Computed values

Na2TaOsO6 [R-3] by CHGNet 0.3.0 (machine-learned potential) (remark: without LO-TO splitting) => highest phonon wavenumber at q = 0 (without LO–TO splitting) 765 cm^-1
CdHg2ZnTe4 (cadmium mercury zinc telluride) [Pmm2, orthorhombic] by Stillinger-Weber (force field) (remark: without LO-TO splitting) => highest phonon wavenumber at q = 0 (without LO–TO splitting) 257 cm^-1